Calculated properties

Compound	Symmetry	Case	Functional	Remark	Formation energy E_f [eV]
Mg3Al2Se6	R3	neutral Al interstitial, 33-atom supercell, elemental reference states	LDA	doubtful: it includes the strain energy of another functional's geometry	1.63
Pd4Cu5	Immm	neutral Cu monovacancy (next to 8 Cu and 4 Pd), copper-rich, 27 atoms/cell	PBEsol	-	1.41
Ca2RhPdSn4	Amm2	neutral antisite Rh on the Sn sublattice (next to 5 Ca, 2 Pd, 1 Rh and 4 Sn), 32-atom supercell, elemental reference states	r2SCAN+SOC	doubtful: it includes the strain energy of another functional's geometry	0.71
In5Ga3Te4Se4	Cm	neutral Ga-on-In antisite (site 1 of 5), 48-atom cell, from the pure elements	r2SCAN+D3(BJ)	-	0.28
Pb3CdSn2S6	P-1	neutral S monovacancy (next to 4 Pb and 2 Sn), 36-atom supercell, elemental reference states	BEEF-vdW	doubtful: it includes the strain energy of another functional's geometry	1.71
Ga2AlPSb2	P1	neutral Ga vacancy (site 3 of 4), 36-atom cell, from the pure elements	PBEsol	-	2.35
Nb4IrPd3Si4	Pm	neutral C interstitial, 24-atom cell, from the pure elements	LDA	doubtful: it includes the strain energy of another functional's geometry	1.68
Sr2In	I4/mmm	neutral In monovacancy, indium-rich, 27 atoms/cell	PET-MAD-S 1.6 (machine-learned potential)	-	1.41
BaMgO2	P3121	neutral Ba vacancy, 36-atom cell, from the pure elements	SevenNet-l3i5 (machine-learned potential)	-	6.23
Cd3Zn5S2Te6	Cm	neutral S monovacancy (next to 1 Cd and 3 Zn), 32-atom supercell, elemental reference states	PBEsol	-	2.85
Ca2Ni3CuSi2	P3m1	neutral N interstitial defect, 32-atom supercell, elemental reference states	r2SCAN	doubtful	-0.12
Sr2PtZn3Ga4	P-4m2	neutral Ga monovacancy (site 3 of 3), 30-atom supercell, elemental reference states	optB88-vdW	doubtful: it includes the strain energy of another functional's geometry	0.99
CdSnZnO3	P21/m	neutral Cd-on-Sn antisite, 24-atom cell, from the pure elements	rVV10	-	1.37
Mo3S3SeTe2	Cm	neutral antisite Te on the S sublattice (site 1 of 2), 36-atom supercell, elemental reference states	r2SCAN+rVV10+SOC	doubtful: it includes the strain energy of another functional's geometry	1.27
Ca2RhPd3Ge4	P-4m2	neutral Rh monovacancy, 40-atom supercell, elemental reference states	OFR2	doubtful: it includes the strain energy of another functional's geometry	1.98
CdZn5S5Se	R3	neutral antisite Se on the Zn sublattice (site 2 of 3), 24-atom supercell, elemental reference states	r2SCAN+rVV10	doubtful: it includes the strain energy of another functional's geometry	3.74
UCdO4	Cmmm	neutral O interstitial, 24-atom supercell, elemental reference states	PBEsol	-	0.99
Ca2MgZn3	P63/mmc	neutral Ca monovacancy, 36-atom supercell, elemental reference states	HSE06	doubtful: it includes the strain energy of another functional's geometry	1.30
In2Ga2STe3	R3m	neutral antisite Te on the In sublattice (next to 3 S and 3 Te), 32-atom supercell, elemental reference states	PBEsol	doubtful	0.90
Fe5Co6Si	Immm	neutral Fe vacancy (site 2 of 3), 24-atom cell, from the pure elements	PBEsol	-	1.52
TaNb2N3	Imm2	neutral N monovacancy (site 2 of 4), 24-atom supercell, elemental reference states	optB88-vdW	doubtful: it includes the strain energy of another functional's geometry	5.04
VCo2Pt	P4/mmm	neutral vanadium monovacancy, 32-atom supercell, elemental reference states	PBEsol	doubtful	2.72
Ba3CaTe4	P2/c	neutral Ba interstitial, 32-atom supercell, elemental reference states	SOGGA11	doubtful: it includes the strain energy of another functional's geometry	1.35
MgCu2P2O8	P1	neutral P interstitial, 26-atom cell, from the pure elements	PBEsol	-	1.72